| compound | space group | case | theory | result | expt. |
|---|---|---|---|---|---|
| antiperovskite Mn3NiN | Pm-3m | - | r2SCAN | D_calc 6.75 g/cm3; cohesion energy 4.19 eV atom⁻¹; electronic density of states at the Fermi level N(E_F) 0.555 per eV per atom | - |
| LaCF | C2/m | - | r2SCAN+rVV10 | D_calc 5.74 g/cm3; energy relative to the most stable decomposition products -17 meV atom⁻¹; cohesion energy 6.52 eV atom⁻¹; electronic density of states at the Fermi level N(E_F) 0.27 per eV per atom | - |
| molybdenum iron boride | #127 | - | r2SCAN | D_calc 8.50 g/cm3; energy relative to the most stable decomposition products -34 meV atom⁻¹; cohesion energy 6.10 eV atom⁻¹; electronic density of states at the Fermi level N(E_F) 0.38 per eV per atom | density = 8.441 g/cm³ |
| Ca4Mo3O10 | #139 | - | r2SCAN | D_calc 4.73 g/cm3; energy relative to the most stable decomposition products 117 meV atom⁻¹; cohesion energy 5.76 eV atom⁻¹; electronic density of states at the Fermi level N(E_F) 0.20 per eV per atom | - |
| LaBiF6 | Amm2 | - | r2SCAN+rVV10 | D_calc 7.06 g/cm3; energy relative to the most stable decomposition products 25 meV atom⁻¹; cohesion energy 5.10 eV atom⁻¹ | - |
| Hf2Ta2Al3 | P6/mmm | - | r2SCAN | D_calc 10.70 g/cm3; energy relative to the most stable decomposition products -11 meV atom⁻¹; cohesion energy 6.04 eV atom⁻¹; electronic density of states at the Fermi level N(E_F) 0.47 per eV per atom | - |
| Co3Ga2 | #123 | - | r2SCAN | D_calc 9.06 g/cm3; energy relative to the most stable decomposition products 19 meV atom⁻¹; cohesion energy 4.10 eV atom⁻¹; electronic density of states at the Fermi level N(E_F) 0.51 per eV per atom | - |
| Li2MgH4 | #65 | - | r2SCAN | D_calc 0.99 g/cm3; energy relative to the most stable decomposition products 38 meV atom⁻¹; cohesion energy 2.37 eV atom⁻¹ | - |
| CoTa3S6 | #182 | - | r2SCAN | D_calc 7.60 g/cm3; energy relative to the most stable decomposition products -16 meV atom⁻¹; cohesion energy 5.80 eV atom⁻¹; electronic density of states at the Fermi level N(E_F) 0.32 per eV per atom | - |
| La2NiGa | #38 | non-spin-polarized | r2SCAN | D_calc 6.73 g/cm3; cohesion energy 4.28 eV atom⁻¹; electronic density of states at the Fermi level N(E_F) 0.995 per eV per atom | - |
| Cu2SnSeS2 | #36 | - | r2SCAN | D_calc 5.12 g/cm3; energy relative to the most stable decomposition products 31 meV atom⁻¹; cohesion energy 3.62 eV atom⁻¹; electronic density of states at the Fermi level N(E_F) 0.00 per eV per atom | - |
| α-manganese selenide | #225 | - | r2SCAN | D_calc 5.58 g/cm3; energy relative to the most stable decomposition products 40 meV atom⁻¹; cohesion energy 3.78 eV atom⁻¹ | density = 5.45 g/cm³, cohesive energy = 680 kJ/mol (heats of formation) |
| RbSc5Te8 | #12 | - | r2SCAN+rVV10 | D_calc 5.03 g/cm3; cohesion energy 4.46 eV atom⁻¹ | - |
| Ba2NiZn | #160 | - | r2SCAN+rVV10 | D_calc 4.78 g/cm3; energy relative to the most stable decomposition products 43 meV atom⁻¹; cohesion energy 2.85 eV atom⁻¹; electronic density of states at the Fermi level N(E_F) 0.62 per eV per atom | - |
| La2SnO2 | #139 | - | r2SCAN | D_calc 5.95 g/cm3; energy relative to the most stable decomposition products -10 meV atom⁻¹; cohesion energy 6.10 eV atom⁻¹; electronic density of states at the Fermi level N(E_F) 0.31 per eV per atom | - |
| Si2BP | #115 | - | r2SCAN | D_calc 2.67 g/cm3; energy relative to the most stable decomposition products 60 meV atom⁻¹; cohesion energy 4.91 eV atom⁻¹; electronic density of states at the Fermi level N(E_F) 0.04 per eV per atom | - |